DFT results

Formula	Case	Method	Remark	Result
V_Pd on PdSi(100) (MnP prototype, Si termination)	bulk-terminated surface	r2SCAN	not checked against measurements; its lowest form is Si vacancy plus Si on Pd's site; another, rearranged cut of this plane is lower; this ideal face wouldn't be stable in equilibrium	Vineyard prefactor for hopping across [010] 31 THz; ν_imag at the saddle point (magnitude), across [010] 1.3 THz
[WOF(OH)3]− in water	distorted trigonal bipyramidal, doublet	B3LYP-D4/C-PCM with no outer waters	-	interatomic distance between bonded tungsten and fluorine atoms 1.989 Å; W–oxo bond length 1.733 Å; W–OH distance 1.976 Å